Simulation summary

compound; symmetry; case; functional; Br displacement from the ideal lattice site [Å]
wurtzite zinc oxide; P6₃mc, #186; Br on the O site (BrO), charge +1; r2SCAN meta-GGA; 0.07